crystal; space group; case; theory; cell volume per atom [A^3/atom]
Al2NP; Pmn21; -; PBEsol; 14.6
La3YS6; P3m1; -; r2SCAN; 26.1
TiTaCuC; R3m; -; TM; 13.3
monoclinic AcAg2BSe2S2; C2, No. 5; -; vdW-DF2; 23.9
tetragonal MgIr2Ga; P4/mmm, No. 123; biaxial ε∥ = +1.5%, (100) plane; LDA; 14.0
BaMg2N2; P-3m1; -; HISS+SOC; 15.4
monoclinic Y2SnGe; Pm, No. 6; -; LDA; 23.6
SrBaCu2As2; P-3m1; -; HSE06; 23.9